lone antimony adatom on monolayer WS2 by r2SCAN+rVV10 → distance to the nearest S atom (at its lowest site) 3.60 Å, height above the clean surface's outermost atom (at its lowest site) 3.13 Å, Bader charge (at its lowest site) 0.07 e, magnitude of its Hirshfeld spin moment (at its lowest site) 2.72 μB